First-principles data

| crystal | system | theory | remark | result |
|---|---|---|---|---|
| I4/mmm In(101) on P-4m2 AlInAs2(112) [zincblende (110)] | - | r²SCAN+rVV10 | - | minimum interfacial distance 2.70 angstrom; interface dipole Δ -0.73 eV |
| ZnS(110) [F4̄3m] with a CuAlS₂(110) [I4̄2d] overlayer | - | r²SCAN+rVV10 with dielectric-dependent hybrid r²SCAN band edges | this method missed its lab check | Ec(CuAlS₂) - Ec(ZnS) 0.32 eV |
| Mo(110) [Im3̄m] on top of MoS₂(0001) [P6₃/mmc] | - | r²SCAN+rVV10 with HSE06 band edges | this method failed a lab check: a barrier's change between two metals on one substrate | Schottky barrier Φn 0.65 eV; Schottky barrier Φp 0.79 eV |
| amorphous Si0.9Y0.1O1.95 on 4H-SiC | - | dielectric-dependent PBE0 | a learned potential made the glass | theoretical insulator band gap 8.854 eV |
| Al₀.₆₈₇₅Ga₀.₃₁₂₅As₀.₃₇₅Sb₀.₆₂₅/In₀.₃₁₂₅Ga₀.₆₈₇₅As₀.₂₅Sb₀.₇₅ heterojunction grown on GaSb(001) | - | HSE06 with spin–orbit coupling | - | Ec(In₀.₃₁₂₅Ga₀.₆₈₇₅As₀.₂₅Sb₀.₇₅) - Ec(Al₀.₆₈₇₅Ga₀.₃₁₂₅As₀.₃₇₅Sb₀.₆₂₅) -0.590 eV; Ev(Al₀.₆₈₇₅Ga₀.₃₁₂₅As₀.₃₇₅Sb₀.₆₂₅) - Ev(In₀.₃₁₂₅Ga₀.₆₈₇₅As₀.₂₅Sb₀.₇₅) -0.300 eV; theoretical band gap Eg of Al₀.₆₈₇₅Ga₀.₃₁₂₅As₀.₃₇₅Sb₀.₆₂₅ 1.203 eV; theoretical band gap Eg of In₀.₃₁₂₅Ga₀.₆₈₇₅As₀.₂₅Sb₀.₇₅ 0.313 eV |
| interface between Zr₀.₆Al₀.₄O₁.₃₁N₀.₃₃ and GaN | - | r²SCAN with hybrid band edges | a learned potential made the glass | hole barrier height 0.302 eV |
| P-3m1 SrZn2As2(0001) on P-3m1 Ge2Sb2Te5(0001) | - | r²SCAN+rVV10 with HSE06 band edges | - | Ev(SrZn₂As₂) - Ev(Ge₂Sb₂Te₅) 0.45 eV; Ec(SrZn₂As₂) - Ec(Ge₂Sb₂Te₅) 1.21 eV |
| interfacial Zr_Ti in the C49-TiSi₂(010)/Si(001) contact | 1.69×10¹⁴ per cm² | HSE06 | an idealized interface; the same calculation in r2SCAN failed its lab check | ΔSBH for electrons (doped − undoped) 0.01 eV |
| P-4m2 CdZnTe2(001) [zincblende (100)] on F-43m InAs(100), fit 3 | - | r²SCAN+rVV10 | not checked against measurements | Ev(CdZnTe₂) - Ev(InAs) 0.20 eV; Ec(CdZnTe₂) - Ec(InAs) 1.29 eV |
| I-42d AgInS2(110) on P-4m2 InGaAs2(112) [zincblende (110)], fit 2 | - | r²SCAN+rVV10 with dielectric-dependent hybrid r²SCAN band edges | not checked against measurements | Ev(AgInS₂) - Ev(InGaAs₂) -1.05 eV; Ec(AgInS₂) - Ec(InGaAs₂) 0.12 eV |
| interface between LaPO₄ and Ge | - | r2SCAN | a learned potential made the glass; this method failed its lab check | density of the insulating layer 4.287 g cm⁻³; optical dielectric constant of the insulator 3.006 |
| C2/m CoGe(100) on Fm-3m Al(111) | - | r²SCAN+rVV10 | - | W_sep 2.72 J m⁻²; minimum interfacial distance 2.42 angstrom; work function difference (CoGe minus Al) 0.66 eV |
| AlₓGa₁₋ₓAs (x = 0.25)/AlAs₁₋ₓPₓ (x = 0.0625) heterojunction grown on AlAs₀.₉₃₇₅P₀.₀₆₂₅(110) | - | HSE06 with spin–orbit coupling | - | Ec(AlAs₀.₉₃₇₅P₀.₀₆₂₅) - Ec(Al₀.₂₅Ga₀.₇₅As) -0.106 eV; Ev(Al₀.₂₅Ga₀.₇₅As) - Ev(AlAs₀.₉₃₇₅P₀.₀₆₂₅) 0.473 eV; theoretical band gap Eg of Al₀.₂₅Ga₀.₇₅As 1.622 eV; theoretical band gap Eg of AlAs₀.₉₃₇₅P₀.₀₆₂₅ 1.989 eV |
| ErPt2 on BeTe(110) | - | r2SCAN | - | interface energy 0.27 J m⁻² |
| In(101)/YF₃(001) interface | - | r²SCAN+rVV10 | - | metal–substrate distance 2.47 angstrom |
| β-Ga₂O₃(100) contacted by CuGa₂ | - | r2SCAN | - | interface energy 1.30 J m⁻² |